Simulation summary

- MgZnSe2 (R-3m), Al substituting for Zn, 1 in 7: DFT-PBE calculated width of the largest electronic gap close to EF 0.340 eV, calculated E_LUMO − E_HOMO 0.000 eV
- tetragonal NbP(110) surface (I41md), t_film = 5.9 Å: DFT-PBE mean NN distance 2.468 angstrom, height difference between the highest and lowest nuclei in the film 4.831 angstrom, shortest interatomic distance d_min 2.377 angstrom
- monoclinic InGaAlSb3(010) surface (Cm), t_film = 19.9 Å: DFT-PBEsol specific surface energy 0.49 J/m2
- rhombohedral TiCrC2(11-20) surface (R-3m), t_film = 7.3 Å: DFT-PBEsol electron work function 4.42 eV